crystal & system & functional & remark & activation barrier [eV] & reverse barrier (from the adsorbed products) [eV] & overall barrier (largest rise from any state to a later one, desorption included) [eV] \\
\hline
Cu(100) with 1.0 F per nm² on its terrace & etch step *Cu + *F → CuF(g) (the Cu is an adatom, and takes F from the terrace), 1.01 nm² cell & RPBE//r2SCAN+rVV10 & not checked against measurements; a higher saddle may lie on the way & 0.21 & 0.19 & 2.03 \\